orthorhombic MoTi in Cmmm, orthorhombic, (010) face, t_film = 18.4 Å by DFT (PBEsol) → DOS near E_F (about ±0.2 eV) 1.104 states/eV per atom
trigonal C3NbTa2 in P-3m1, trigonal, (10-10) face, t_film = 10.9 Å by revPBE → DOS near E_F (about ±0.2 eV) 0.385 states/eV per atom
CoNi2, (0001) thin film, approx. thickness: 12 Å, orientation: {111} (parent cubic basis) by r2SCAN meta-GGA → DOS near E_F (about ±0.2 eV) 0.963 states/eV per atom, spin polarization near E_F -70.12 %, maximum local spin moment 1.927 μB
orthorhombic O4TiV in Cmmm, orthorhombic by DFT (PBE) → DOS near E_F (about ±0.2 eV) 0.487 states/eV per atom, spin polarization near E_F 99.64 %, maximum local spin moment 0.953 μB